Calculated properties

CoIr₂Ti₄ (R3̄m); r2SCAN; volume per atom: 15.9 Å³/atom
ordered Sn₀.₂₅Ge₀.₇₅Te (Amm2); rVV10 (remark: doubtful: it relaxed to a cell whose proportions differ from the given one's by over 8%); volume per atom: 30.6 Å³/atom
AuBaMgZn (R3m); r²SCAN+SOC; volume per atom: 27.3 Å³/atom
In₃Sn (I4/mmm); r2SCAN; volume per atom: 26.5 Å³/atom